DFT results

[r²SCAN] tetragonal Ge1 La1 Pd1 (I41md): density = 7.60 g/cm³, energy above competing phases = 7 meV/atom, cohesive energy = 4.98 eV/atom, states at Fermi level = 0.55 per eV per atom
[HSE (33% exact exchange) defect energies in mass action] SnS with Na impurities at 10^18.75 cm⁻³, grown at 480 °C under conditions corresponding to 1 on a scale from anion-poor (0) to anion-rich (1): log10 of the holes per cm³ = 19.13, log10 of the compensating charge per cm³ = 13.63, supersaturation = -0.245 eV
[rev-vdW-DF2] trigonal Cl8 Pt1 Zn2 (P-3): formation energy = -0.85 eV per atom
[our DFT code (PBEsol)] Si: silicon with 1 B and 2 Sb added, and 2 Si removed, structure 867f23: energy from the start = 0.51 eV
[r2SCAN+rVV10] HfSnS3 (Pnma), (102) surface: surface energy = 0.31 J/m²
[r²SCAN] CsPt2Au (P63/mmc), (0001) surface: surface energy = 0.38 J/m²
[our DFT code (PBEsol)] SiC: 4H-SiC with 1 Al and 2 C added, and 2 Si removed, in charge state −1, structure 2aed38: energy from the start = -4.51 eV
[r²SCAN] chalcopyrite NaPN2 (I-42d): density = 3.17 g/cm³, energy above competing phases = -211 meV/atom, cohesive energy = 4.31 eV/atom
[r2SCAN+rVV10] ThRu2Si2 (I4/mmm): formation energy = -0.99 eV per atom
[VASP (PBEsol with hybrid band edges)] solid solution of 25% GaP in GaAs, grown with anion share 0 at 725 °C and doped with 10^19.25 carbon atoms per cm³: log10 of the holes per cm³ = 18.53, acceptor level = 0.0252 eV, log10 of the compensating charge per cm³ = 18.68, supersaturation = 1.32 eV
[r2SCAN+rVV10] rhombohedral La1 Pt4 Rb1 (R-3m): formation energy = -0.72 eV per atom
[HSE06, with the vacuum from r2SCAN+rVV10] monoclinic S12 Sn5 Zr1(001) surface (P2/m): ionisation energy by HSE06 = 6.88 eV, electron affinity by HSE06 at the most stable face = 5.47 eV
[BEEF-vdW] rock-salt ScSb (Fm-3m): net magnetic moment = 0.00 μB per atom
[our DFT code (PBEsol)] TiN: the TiN(001) surface with 1 Cl, 1 O and 1 Ti added, structure 3016f4: energy from the start = 0.47 eV
[r²SCAN] HfO2: monoclinic HfO2 with 2 F and 1 Ti added, and 1 Hf and 1 O removed, structure 080b5b: energy from the start = -1.11 eV
[HSE] AgI (F-43m): calculated least direct gap = 2.50 eV [experiment: band gap = 2.91 eV (γ (zincblende), liquid-helium temperature where available)]